the short-circuited Pd/PbZr$_{0.5}$Ti$_{0.5}$O$_3$/Pd heterostructure (tetragonal P4mm film, all layers (001)-oriented) (16 cation planes thick, ending in (Zr,Ti)O2 below and PbO above, ordered alloy, fcc Pd strained to fit the film, single domain, polarized toward the top interface) was studied in HSE06 band edges on the r²SCAN+rVV10 line-up (remark: this method missed its lab check; sensitive to the k-mesh; sensitive to spin), where its electron barrier Φ$_e$ at the interface with negative bound polarization charge equals 2.09 eV, its electron injection barrier at the electrode to which the polarization points equals 2.30 eV, its hole barrier height for polarization directed away from the interface equals 1.44 eV and its depth of the valence-band maximum below the electrode Fermi level (P toward the interface) equals 1.23 eV.

Within DFT-r2SCAN, an O atom (bonded to 2 Ga and 1 Zn; 3.03 Å from the defect) at an O vacancy holding two H (charge +2; as one H on metal and a hydroxyl; the missing O was bonded to 1 Ga and 3 Zn; nearest metals Ga at 1.8 Å, Zn at 1.9 Å, Zn at 2.5 Å, Ga at 3.2 Å and Zn at 3.2 Å) in a-GaZnO (Ga:Zn = 1:5) (remark: not checked against measurements; a learned potential made the glass; without the cell's charged background, about 0.2 eV higher per unit of positive charge; with the core hole its sign may differ) is found to have an initial-state O 1s core-level shift (CLS) from the mean O binding energy in the defect-free film of 0.42 eV and a change in the atom's initial-state O 1s binding energy on introducing the defect of 0.29 eV.

Within RPBE, H diffusion along the Σ9 (114)[1-10] symmetric tilt grain boundary in bcc W (remark: the same calculation in r2SCAN missed its lab check) is found to have a Q along [1-10] (formation + migration) of 0.23 eV, a Q along [22-1] (formation + migration) of 1.07 eV, an activation energy in the easiest direction minus the bulk value of 0.03 eV and an activation energy in the easiest direction minus the bulk value, plus the segregation energy of -0.99 eV.

A Zn atom (neighbours O at 1.97, 1.99 and 2.03 Å; H at 1.59 Å; nearest metal Zn at 2.75 Å; 1.59 Å from the defect) at an O vacancy with one H 3.9 Å away (charge -1; as H on metal; the missing O was bonded to 1 In and 3 Zn; the metals nearest to the vacant site are Zn at 1.5 Å, Zn at 1.7 Å, Zn at 1.8 Å, Zn at 2.6 Å and Zn at 2.9 Å) in a-InZnO (In:Zn = 1:3) was studied in LAK ΔSCF on r²SCAN geometries (remark: not checked against measurements; a learned potential made the glass; metals trap two of the electrons, and in HSE06 such forms are almost never as stable as charge +1; without the cell's charged background, about 0.2 eV higher per unit of positive charge), where its Zn 2p core-level binding energy shift relative to the Zn average in the defect-free film equals -0.12 eV.

Within harmonic transition-state theory on RPBE//rev-vdW-DF2, the reaction AlH3(N(CH3)3)* → AlH2(N(CH3)3)* + H* on Al/Ir-terminated IrAl(110) precovered with 15.6 Ir per nm² (A = 1.02 nm²) (remark: may be too fast, as any rise to the separated fragments isn't counted) is found to have a base-10 logarithm of the reactive sticking coefficient at 300 °C of 0.0.

An O atom (in C5H5MgO3; bonded to 2 O) of the adsorbed product of the step O-Mg(C5H5)* + O3 → O-Mg(C5H5O3)* (earlier: MgCp2 binds at O-H and loses Cp as CpH) on hydroxylated MgO(111) (13.1 bridging OH/nm²) (θ = 1.09 nm⁻²) was studied in r²SCAN ΔSCF on r²SCAN+rVV10 geometries (remark: its lab check passed, but had no case like this; the product may have lower forms), where its O 1s BE shift from the substrate line (initial-state part only) equals 4.95 eV.

Within r²SCAN+rVV10, the reaction Ge-O-H* + AlMe3 → Ge-O-AlMe2* + CH4 (next cycle's ligand exchange; following O-H* + GeCl4 → O-GeCl3* + HCl and then O-GeCl3* + H2O → O-GeCl2(OH)* + HCl and then O-GeCl2(OH)* + H2O → O-GeCl(OH)2* + HCl and then O-GeCl(OH)2* + H2O → O-Ge(OH)3* + HCl; the grafted Ge is bonded to one O of the surface) on α-cristobalite SiO$_2$(101) surface with 4.9 single silanol groups/nm² (simulation cell of area 1.63 nm²) (remark: not checked against measurements) is found to have an adsorption energy prior to reaction (negative values indicate binding) of -1.24 eV, a final-state energy with the by-product desorbed, referenced to the isolated reactants of -2.00 eV, an energy of reaction ΔE$_r$ at the most favourable site studied (reactants and products both separated) of -2.67 eV, a pre-desorption reaction energy E$_{rxn}$ (vs. separated reactants) of -2.33 eV and a ΔE$_{des}$ (gaseous product) of 0.32 eV.

As on In's site in zinc-blende InP (F-43m) (charge +1, 1 unpaired electron, no free-carrier scattering) was studied in PBEsol (partly with r²SCAN force constants) + T-matrix and Boltzmann transport (remark: the same calculation in r2SCAN missed its lab check on dopants that give free carriers; the defect's scattering is probably a little low; leaves out scattering by the defect's spin or reorientation; from a small supercell, whose images affect the defect strongly), where its defect density required to reduce the lattice thermal conductivity by 10% at 300 K equals 2.5e+18 cm⁻³ and its defect density required to reduce the lattice thermal conductivity by 50% at 300 K equals 4.2e+19 cm⁻³.